DFT results

When C4H9PO4S (space group Pc) (+3% uniaxial strain along [001]) is calculated with r2SCAN+D3(BJ), the calculated lowest direct band-gap energy E_dir is 4.449 eV.
We ran HSE06 on Ga6AsSb5 (space group R3) and found that its calculated lowest direct band-gap energy E_dir is 0.476 eV.
When KCdGeO3F (space group P-6m2) is calculated with LAK, the calculated lowest direct band-gap energy E_dir is 1.457 eV.
When Al3AuO6 (space group P-1) (at 6 GPa) is calculated with SCAN0, the calculated lowest direct band-gap energy E_dir is 4.796 eV.
We ran HSE06 on CaPb2S3 (space group I4/mmm) and found that its calculated lowest direct band-gap energy E_dir is 1.628 eV.
We ran HSE06 on AgGaSe2O8 (space group C2/m) (+3.6% uniaxial strain along [001], other dimensions held) and found that its calculated lowest direct band-gap energy E_dir is 3.591 eV, its E(ε) − E(0) is 1.871 meV/atom and its σ (uniaxial, tension positive) is 1.471 GPa.
We ran HSE06 on Ga2Al5As7 (space group R3m) and found that its calculated lowest direct band-gap energy E_dir is 2.094 eV.
When Rb6GaBAs4 (space group C2) (on the lattice of Cs6GaBAs4) is calculated with HSE06, the calculated lowest direct band-gap energy E_dir is 1.658 eV and the reciprocal of the direction-averaged inverse hole effective mass is 1.909 m_e.
When LaFCl2 (space group R3m) is calculated with HSE06+D3 (remark: doubtful: two programs disagree under rev-vdW-DF2), the calculated lowest direct band-gap energy E_dir is 6.196 eV.
When ordered CaHf0.5Ti0.5O3 (space group I4/m) is calculated with PBE0, the calculated lowest direct band-gap energy E_dir is 5.354 eV.
We ran r2SCANh on Cd4SSe3 (space group Pmm2) (on the lattice of Hg4SSe3) and found that its calculated lowest direct band-gap energy E_dir is 1.587 eV.
We ran GW (G0W0@HSE06) on AuNCO (space group Pm) and found that its calculated lowest direct band-gap energy E_dir is 1.804 eV and its median energy of optical transitions is 5.139 eV.
When LaCuF4 (space group P4/mmm) is calculated with WC, the calculated lowest direct band-gap energy E_dir is 0.740 eV.
We ran r²SCAN on ordered Na0.25Li0.75AuBr2 (space group R-3m) (+1.2% biaxial strain in the (0001) plane) and found that its calculated lowest direct band-gap energy E_dir is 3.121 eV.
We ran HSE06 on Ga2GeO5 (space group Pnnm) (at 20 GPa) and found that its calculated lowest direct band-gap energy E_dir is 5.054 eV.
We ran TASK on ordered Cd0.25Hg0.25Zn0.5Te (space group Pm) (+2.4% biaxial strain in the (001) plane, other dimensions held) and found that its calculated lowest direct band-gap energy E_dir is 1.124 eV.
We ran HSE06 on Ca2ZnNSb (space group P21/m) and found that its calculated lowest direct band-gap energy E_dir is 1.460 eV.
We ran WC on ordered Rb0.5Li0.5HBrCl (space group C2) (+2.4% uniaxial strain along [010]) and found that its calculated lowest direct band-gap energy E_dir is 4.540 eV.
When ordered In0.25Al0.75P0.75Sb0.25 (space group Pmm2) (on the lattice of InAl3P3As) is calculated with GGA-PBEsol, the calculated lowest direct band-gap energy E_dir is 0.834 eV.
When cinnabar CdTe (+3.6% shear strain between [11-20] and [0001]) is calculated with HSE12s, the calculated lowest direct band-gap energy E_dir is 1.122 eV and the median energy of optical transitions is 4.312 eV. As measured, unstrained CdTe (zinc blende, F-43m) has a band gap of 1.5 eV.
When NaSbF6 (space group Fm-3m) is calculated with r2SCAN+SOC, the calculated lowest direct band-gap energy E_dir is 6.109 eV.
We ran r2SCAN+D3(BJ) on ordered In0.875Ga0.125Se0.5S0.5 (space group P3m1) (+1.5% biaxial strain in the (0001) plane) and found that its calculated lowest direct band-gap energy E_dir is 0.746 eV.
When a 2D sheet of BiOBr is calculated with HSE06@PBE, the calculated lowest direct band-gap energy E_dir is 3.968 eV.
When ordered In0.1Ga0.1Al0.8As0.4P0.6 (space group Pm) is calculated with B1WC, the calculated lowest direct band-gap energy E_dir is 2.163 eV and the median energy of optical transitions is 5.478 eV.